{"formula": "Rb5AgSb2", "sg": "#166", "case": "neutral silver monovacancy, 32-atom simulation cell, with respect to the elemental phases", "xc": "r2SCAN", "E_form [eV]": 1.1}
{"formula": "Ga2Si2O7", "sg": "C2/m", "case": "neutral H interstitial, 33-atom cell, from the pure elements", "xc": "rev-vdW-DF2", "remark": "doubtful: it includes the strain energy of another functional's geometry", "E_form [eV]": 1.8}
{"formula": "La2AuZn4Al3", "sg": "#115", "case": "neutral gold antisite on the zinc site (site 1 of 3), 30-atom simulation cell, with respect to the elemental phases", "xc": "r2SCAN", "E_form [eV]": -0.7}
{"formula": "TaCr3S8", "sg": "#166", "case": "neutral sulfur monovacancy (next to 3 Cr), 24-atom simulation cell, with respect to the elemental phases", "xc": "SevenNet-0 (machine-learned potential)", "E_form [eV]": 0.7}